We ran PBE on NaLiNb2O6 in R3, rhombohedral ([0001] axis strained uniaxially by +3%) and found that its lattice constant a is 5.360 Å, its lattice constant c is 14.42 Å, its density is 4.328 g/cm³, its mean distance to the nearest neighbour is 1.954 Å, its shortest distance from O to its first shell of neighbours is 1.879 Å and its longest distance from O to its first shell of neighbours is 1.880 Å.
When Al2SeS in P-6m2, hexagonal is calculated with PBE+D3(BJ), the lattice constant a is 3.636 Å, the lattice constant c is 15.99 Å, the density is 2.994 g/cm³, the mean distance to the nearest neighbour is 2.382 Å, the shortest distance from S to its first shell of neighbours is 2.337 Å and the longest distance from S to its first shell of neighbours is 2.337 Å.
When In4AlAs5 in R3m is calculated with r2SCAN, the lattice constant a is 4.258 Å, the lattice constant c is 52.18 Å, the density is 5.233 g/cm³, the mean distance to the nearest neighbour is 2.583 Å, the shortest distance from As to its first shell of neighbours is 2.450 Å and the longest distance from As to its first shell of neighbours is 2.657 Å.
We ran r2SCAN on Na2Cu2SeTe in P4mm, tetragonal and found that its lattice constant a is 4.216 Å, its lattice constant c is 6.964 Å, its density is 5.093 g/cm³ and its mean distance to the nearest neighbour is 2.733 Å.
When InGaZnO4 in R3m, rhombohedral is calculated with PBE, the lattice constant a is 3.356 Å, the lattice constant c is 26.11 Å, the density is 6.140 g/cm³, the mean distance to the nearest neighbour is 2.009 Å, the shortest distance from Zn to its first shell of neighbours is 1.997 Å and the longest distance from Zn to its first shell of neighbours is 2.021 Å. When InGaZnO4 (amorphous) is measured, the density is 5.9 g/cm³ (film, X-ray reflectivity).
When KYCo2O6 in P4/mmm is calculated with PBEsol, the lattice constant a is 5.400 Å, the lattice constant c is 3.568 Å, the density is 5.456 g/cm³ and the mean distance to the nearest neighbour is 1.998 Å.
We ran PBEsol on AgCuAl3 in P3m1 (-1.6% biaxial strain in the (0001) plane) and found that its lattice constant a is 4.162 Å, its lattice constant c is 15.71 Å, its density is 5.337 g/cm³, its mean distance to the nearest neighbour is 2.506 Å, its shortest distance from Al to its first shell of neighbours is 2.447 Å and its longest distance from Al to its first shell of neighbours is 3.208 Å.
When Na3CuVO4 in Cmcm, orthorhombic is calculated with PBE+U, the lattice constant a is 5.812 Å, the lattice constant b is 8.381 Å and the lattice constant c is 10.53 Å.